According to transition-state theory on rev-vdW-DF2//r2SCAN+rVV10, the reaction O-H* + TaCl5 → O-TaCl4* + HCl at a full inhibitor layer of (dimethylamino)trimethylsilane (bound by SiMe3(NMe2) + H* → SiC3H9* + C2H7N; 0.7 per nm²) on methylated amorphous SiO2 with 2.8 Si-CH3/nm² and 1.4 OH/nm² (model of SiOCH) (1.45 nm² supercell, gas pressure 10 Pa) (remark: not checked against measurements; one patch of a glass that a learned potential made; the slab may have a lower form; with estimated vibrations) has a log10 of the net turnover frequency in s⁻¹ at 250 °C, neglecting competing reactions of -15.0, a log10 of the net turnover frequency in s⁻¹ at 400 °C, neglecting competing reactions of -11.9 and a log10 of the net turnover frequency in s⁻¹ at 550 °C, neglecting competing reactions of -9.8.